Calculated properties

TaSn2 (P3212), Pb_Sn defect, 1 of 18 replaced / BEEF-vdW / DOS within ~0.4 eV of EF 0.437 states/eV per atom
BaMg2Au (Cmcm) / r²SCAN+SOC (remark: doubtful: it includes the strain energy of another functional's geometry) / formation enthalpy -0.50 eV atom⁻¹
Mg3S2Se (100) (Immm), 9.3-Å-thick slab / HSE12s / E_vac − E_CBM 3.40 eV
BaInGa2Ge (C2) / AM05 / DOS within ~0.2 eV of EF 0.286 states/eV per atom
L12 Au3Cu, Pt_Au defect, 1 of 24 replaced / PET-OMat-S (machine-learned potential) / substitution energy E_sub -0.14 eV
Cd5B3O9F (Cm), neutral V_B defect (site 2 of 2), 36 atoms per supercell / PBEsol / average outward displacement of the defect's nearest neighbors -0.093 angstrom / largest displacement of a host atom 0.917 angstrom
TiNb2C (10-10) (P63/mmc), 8.0-Å-thick slab / HISS / computed band gap Eg 0.00 eV
HfZrS2Te2 (Cm), sheet, 1 layer / rVV10 / formation enthalpy -1.15 eV atom⁻¹
HfZrTiN2 (Cm) / LDA (remark: doubtful: it includes the strain energy of another functional's geometry) / formation enthalpy -1.80 eV atom⁻¹
Ba2AuAg3Sn4 (C222), K_Ba defect, 1 of 6 replaced / r²SCAN+D3(BJ)-ATM / DOS within ~0.4 eV of EF 0.452 states/eV per atom
YCu3Al2 (Cmcm), Lu_Y defect, 1 of 4 replaced / PET-OMat-S (machine-learned potential) / substitution energy E_sub 0.13 eV
TaMo8 (I4/mmm), Pb_Mo defect (next to 6 Mo and 2 Ta), 1 of 24 replaced / r²SCAN / substitution energy E_sub 2.54 eV
V3WRu2, (010) thin film, approx. thickness: 13 Å, orientation: {110} (parent cubic basis), substitution: Co for outermost Ru / PBEsol / work function φ 4.71 eV
Ag4Cu5 (Cm) / HSEsol / DOS within ~0.4 eV of EF 0.235 states/eV per atom
ScRhPtSn (I-4m2) / r²SCAN / formation enthalpy -0.94 eV atom⁻¹
SrCaSCl2 (P2/m) / vdW-DF-C09 / bulk modulus B 29 GPa
HfMnAu4 (110) (P4/mmm), 9.8-Å-thick slab / HSE06 (remark: doubtful: it includes the strain energy of another functional's geometry) / E_surf 1.15 J m-2
Sc4FeRh3 (I4/mmm), neutral V_Fe defect, 32-atom supercell, elemental reference states / PET-OMat-S (machine-learned potential) / E_form 0.17 eV
HfTi3Zn8 (P3m1), neutral V_Ti defect (next to 3 Hf, 1 Ti and 12 Zn), 36-atom supercell, elemental reference states / r²SCAN / E_form 2.38 eV
CoNiCuSi (F-43m) / r²SCAN / lattice parameter a 5.560 angstrom
PdZrMoSe6 (Cm), neutral V_Se defect (site 1 of 6), 27-atom supercell, elemental reference states / rVV10 / E_form 1.18 eV
Cd4ZnS4Te (R3m), Cu_Cd defect (site 4 of 4), 1 of 16 replaced / r²SCAN (remark: doubtful: the moment doesn't fit the electron count, so bands are partly filled on this k-mesh) / M_tot per cell 0.556 μB / maximum spin magnetic moment on a single atom 0.195 μB
Ti3Ir2In3 (P-62m), Sc_Ti defect, 1 of 9 replaced / r²SCAN / lattice parameter a 7.356 angstrom / lattice parameter c 3.050 angstrom / average of the 12 shortest interatomic distances from the doping site 2.948 angstrom / volume change per atom 1.252 %
BaAu6Si8 (R-3), neutral Au vacancy, 30-atom cell / r²SCAN / average outward displacement of the defect's nearest neighbors -0.041 angstrom / largest displacement of a host atom 0.307 angstrom
AuCu3Al2 (001) (I41/amd), 17.2-Å-thick slab / r²SCAN / DOS within ~0.2 eV of EF 0.280 states/eV per atom
Be2Ru (P63/mmc), neutral Ru_Be defect (site 1 of 2), 36 atoms per supercell / r²SCAN / average outward displacement of the defect's nearest neighbors 0.066 angstrom / largest displacement of a host atom 0.066 angstrom
Co2Pt2NiAl (C2/m), (010) surface, 5.5 Å film / PBEsol / work function φ 5.10 eV
Ta4Te7S (Pm) / r²SCAN+D3(BJ) (remark: doubtful: it includes the strain energy of another functional's geometry) / formation enthalpy -0.51 eV atom⁻¹
CaAgCuSi2 (100) (I-4m2), 8.2-Å-thick slab / AM05 / E_surf 1.29 J m-2
CrB-type nickel monoboride (001), 10.4-Å-thick slab / PBEsol / DOS within ~0.2 eV of EF 0.286 states/eV per atom
BaGaSnH (11-20) (P3m1), 11.3-Å-thick slab / r²SCAN / E_surf 0.70 J m-2
La2Pd4AuSb3 (P-4m2) / EV93 / DOS within ~0.4 eV of EF 0.451 states/eV per atom